Simulation summary

* SrAuScTe3 [No. 11]: r2SCAN+rVV10 modulus of rigidity 18.1 GPa, Young's modulus of elasticity 47.5 GPa, transverse contraction ratio 0.31, mass density 6.85 g/cm3, K 41.5 GPa, elastic anisotropy index Aᵁ 2.5
* C8H18N2O4 [No. 2]: r2SCAN+rVV10 modulus of rigidity 8.4 GPa, Young's modulus of elasticity 21.6 GPa, transverse contraction ratio 0.29, mass density 1.40 g/cm3, K 16.8 GPa, elastic anisotropy index Aᵁ 0.73